First-principles data

| formula | space group | case | method | result |
|---|---|---|---|---|
| InNi2O4 | Fd-3m | transition: Curie | r2SCAN linear response | mean-field TC from linear-response exchange parameters 271 K; Weiss constant θ from linear-response Jij 271 K; width of the magnon spectrum calculated by linear response 133 meV; spin-wave stiffness D from linear response 274 meV Å² |
| cubic BaFeO3 | Pm-3m | transition: Curie | r2SCAN linear response | mean-field TC from linear-response exchange parameters 780 K; Weiss constant θ from linear-response Jij 780 K |